DFT results

## monoclinic TiSnPtTe$_{6}$ [Cm], (010)-plane biaxial strain: -3.6%
r2SCAN+rVV10 results
density of states within about 0.2 eV of the Fermi level: 0.191 states/eV per atom
mean in-plane stress, positive in tension: -2.460 GPa